Calculations on Mg_Ga-Mn_Ga in gallium nitride (charge +1, spin 1, about Cs symmetry, nucleus: Ga with 4 N at 1.89 to 2.06 Å, 3.24 Å from the atom with the most spin, mean of 2 alike) with PBEsol on HSE06 geometries yield a CQ(⁶⁹Ga) of 29.4 MHz and a N↑ − N↓ in the atom's Voronoi cell of 0.009 electrons.